Calculated properties

r²SCAN+rVV10 predicts that one Mn atom on free-standing monolayer 1H-WSe2 with O in place of one Se of the upper face (where it lands from below) has a q_Bader(Mn) of 0.62 e, a Hirshfeld atomic spin moment, Mn of 5.25 Bohr magnetons, a net spin magnetization of 5 Bohr magnetons and a nearest-neighbor Mn–Se distance of 2.63 angstrom.
r²SCAN+rVV10 with PBEsol's Born charges and ε∞ gives rutile TiO2 ((110) film strained 50% of the way to the lattice of IrO2, space group Cmm2, the ideal rutile cell's axes a ≤ b, single domain at 0 K and fixed strain) (remark: this method missed its lab check; the cell is polar, so this may be a frozen ferroelectric's response; undoped rutile TiO2 comes out much too soft) a large-signal out-of-plane permittivity over ±1 MV/cm of 209, an out-of-plane induced polarization at 1 MV/cm of 18.38 μC/cm² and a capacitive energy density at 1 MV/cm (E ⊥ film plane) of 9.36 J/cm³.